reaction 2 MoOCl3(g) + 4 HI(g) → Mo(s) + MoO2Cl2(g) + 2 I2(g) + 4 HCl(g) / CCSD(T) with measured sublimation enthalpies / heat of reaction at 298 K (ΔH): -0.32 eV
the reaction Ru(cymene)(chd)(g) + 5/2 CH3OH(g) → Ru(s) + 8 C2H4(g) + 5/2 CO(g), chd: 1,3-cyclohexadiene, cymene: p-cymene / ωB97M-V with measured sublimation enthalpies (remark: this method missed its lab check) / heat of reaction at 298 K (ΔH): 5.07 eV